compound, symmetry, system, functional, remark, substitution energy E_sub [eV]
Ge3Si5, P1, "B_Si defect (site 5 of 5), 1 of 20 replaced", PBEsol, -, 0.70
SnGeSi4, Cm, "P substituting for Si (site 3 of 8), 1 in 24", PBE, doubtful: it includes the strain energy of another functional's geometry, 0.13